[r2SCAN+rVV10] LaY3Se4 [Pm-3m]: average atomic basin volume of lanthanum from Bader analysis = 21.3 Å³, average atomic basin volume of yttrium from Bader analysis = 16.8 Å³, average atomic basin volume of selenium from Bader analysis = 31.8 Å³